When Te-Se-Sb-As glass (31 at.% Se, 19 at.% Sb and 12 at.% As, balance Te) is calculated with r2SCAN+rVV10 (remark: a learned potential made the glass), the average Z*(As) is 1.45 e, the average Z*(Sb) is 3.51 e, the average Z*(Se) is -2.05 e and the average Z*(Te) is -0.55 e.
We ran r2SCAN+rVV10 on B0.522N0.478:H glass (8 at.% H, ρ = 2.924 g/cm³) (remark: a learned potential made the glass) and found that its average Z*(B) is 1.86 e, its average Z*(H) is 0.24 e and its average Z*(N) is -2.08 e.
When SiAlBON glass (29.4 at.% Si, 10.1 at.% Al, 2.5 at.% B, 18.6 at.% O and 39.4 at.% N) is calculated with r2SCAN+rVV10 (remark: a learned potential made the glass), the average Z*(Al) is 2.79 e, the average Z*(B) is 2.11 e, the average Z*(N) is -2.32 e, the average Z*(O) is -2.01 e and the average Z*(Si) is 3.25 e.
We ran r2SCAN+rVV10 on silicon aluminum oxide glass (Si0.72Al0.28O1.86) (remark: a learned potential made the glass) and found that its average Z*(Al) is 2.67 e, its average Z*(O) is -1.63 e and its average Z*(Si) is 3.18 e.
When aluminum boron zirconium oxide glass (Al0.7B0.25Zr0.05O1.525) is calculated with r2SCAN+rVV10 (remark: a learned potential made the glass), the average Z*(Al) is 2.83 e, the average Z*(B) is 2.24 e, the average Z*(O) is -1.81 e and the average Z*(Zr) is 4.52 e.
When lanthanum niobium oxide glass (La0.59Nb0.41O1.91) is calculated with r2SCAN+rVV10 (remark: a learned potential made the glass), the average Z*(La) is 4.29 e, the average Z*(Nb) is 5.38 e and the average Z*(O) is -2.47 e.
We ran r2SCAN+rVV10 on indium gallium aluminum zinc oxide glass (In0.43Ga0.37Al0.13Zn0.07O1.465) (remark: a learned potential made the glass) and found that its average Z*(Al) is 2.81 e, its average Z*(Ga) is 2.94 e, its average Z*(In) is 3.23 e, its average Z*(O) is -2.04 e and its average Z*(Zn) is 2.10 e.
We ran r2SCAN+rVV10 on aluminum silicon yttrium oxide glass (Al0.4Si0.3Y0.3O1.65) (remark: a learned potential made the glass) and found that its average Z*(Al) is 2.76 e, its average Z*(O) is -1.90 e, its average Z*(Si) is 3.17 e and its average Z*(Y) is 3.64 e.
When Se-Sb-Si glass (30 at.% Sb and 15 at.% Si, balance Se) is calculated with r2SCAN+rVV10 (remark: a learned potential made the glass), the average Z*(Sb) is 1.74 e, the average Z*(Se) is -1.63 e and the average Z*(Si) is 2.49 e.
We ran r2SCAN+rVV10 on Ge-Si-O glass (cation ratio Ge:Si = 55:45) (remark: a learned potential made the glass; the cells have voids) and found that its average Z*(Ge) is 3.20 e, its average Z*(O) is -1.62 e and its average Z*(Si) is 3.27 e.
We ran r2SCAN+rVV10 on HZO glass (Zr:Hf = 67:33) (remark: a learned potential made the glass) and found that its average Z*(Hf) is 5.07 e, its average Z*(O) is -2.57 e and its average Z*(Zr) is 5.17 e.
When indium zinc tungsten oxide glass (In0.55Zn0.26W0.19O1.655) is calculated with r2SCAN+rVV10 (remark: a learned potential made the glass), the average Z*(In) is 3.36 e, the average Z*(O) is -2.09 e, the average Z*(W) is 5.62 e and the average Z*(Zn) is 2.23 e.
When silicon aluminum magnesium oxide glass (Si0.5Al0.37Mg0.13O1.685) is calculated with r2SCAN+rVV10 (remark: a learned potential made the glass), the average Z*(Al) is 2.69 e, the average Z*(Mg) is 2.04 e, the average Z*(O) is -1.69 e and the average Z*(Si) is 3.15 e.
We ran r2SCAN+rVV10 on SiMgON glass (27.3 at.% Si, 16.7 at.% Mg, 25.2 at.% O and 30.8 at.% N) (remark: a learned potential made the glass) and found that its average Z*(Mg) is 2.06 e, its average Z*(N) is -2.29 e, its average Z*(O) is -1.94 e and its average Z*(Si) is 3.10 e.
When germanium silicon zinc titanium oxide glass (Ge0.73Si0.11Zn0.1Ti0.06O1.9) is calculated with r2SCAN+rVV10 (remark: a learned potential made the glass), the average Z*(Ge) is 3.36 e, the average Z*(O) is -1.73 e, the average Z*(Si) is 3.44 e, the average Z*(Ti) is 3.87 e and the average Z*(Zn) is 2.08 e.
When lanthanum tantalum oxide glass (La0.5Ta0.5O2) is calculated with r2SCAN+rVV10 (remark: a learned potential made the glass), the average Z*(La) is 4.34 e, the average Z*(O) is -2.48 e and the average Z*(Ta) is 5.56 e.
We ran r2SCAN+rVV10 on amorphous Hf41La37Sc22 oxide (remark: a learned potential made the glass) and found that its average Z*(Hf) is 4.83 e, its average Z*(La) is 4.19 e, its average Z*(O) is -2.55 e and its average Z*(Sc) is 3.67 e.
When amorphous Si75La11Mg8K6 oxide is calculated with r2SCAN+rVV10 (remark: a learned potential made the glass), the average Z*(K) is 1.21 e, the average Z*(La) is 3.78 e, the average Z*(Mg) is 2.01 e, the average Z*(O) is -1.72 e and the average Z*(Si) is 3.21 e.
When scandium tantalum oxide glass (Sc0.5Ta0.5O2) is calculated with r2SCAN+rVV10 (remark: a learned potential made the glass), the average Z*(O) is -2.47 e, the average Z*(Sc) is 3.97 e and the average Z*(Ta) is 5.88 e.
When tantalum hafnium germanium silicon oxide glass (Ta0.62Hf0.17Ge0.11Si0.1O2.31) is calculated with r2SCAN+rVV10 (remark: a learned potential made the glass), the average Z*(Ge) is 3.77 e, the average Z*(Hf) is 5.19 e, the average Z*(O) is -2.29 e, the average Z*(Si) is 3.86 e and the average Z*(Ta) is 5.83 e.
When amorphous Zr54Ta24Ti22 oxide is calculated with r2SCAN+rVV10 (remark: a learned potential made the glass), the average Z*(O) is -2.56 e, the average Z*(Ta) is 6.05 e, the average Z*(Ti) is 4.88 e and the average Z*(Zr) is 5.37 e.
We ran r2SCAN+rVV10 on hafnium titanium scandium oxide glass (Hf0.74Ti0.15Sc0.11O1.945) (remark: a learned potential made the glass) and found that its average Z*(Hf) is 5.10 e, its average Z*(O) is -2.52 e, its average Z*(Sc) is 3.84 e and its average Z*(Ti) is 4.68 e.
When SiAlON glass (33.5 at.% Si, 5.9 at.% Al, 30.3 at.% O and 30.3 at.% N) is calculated with r2SCAN+rVV10 (remark: a learned potential made the glass), the average Z*(Al) is 2.83 e, the average Z*(N) is -2.23 e, the average Z*(O) is -1.91 e and the average Z*(Si) is 3.23 e.
We ran r2SCAN+rVV10 on aluminum tantalum titanium oxide glass (Al0.7Ta0.24Ti0.06O1.77) (remark: a learned potential made the glass) and found that its average Z*(Al) is 3.00 e, its average Z*(O) is -2.05 e, its average Z*(Ta) is 5.30 e and its average Z*(Ti) is 4.16 e.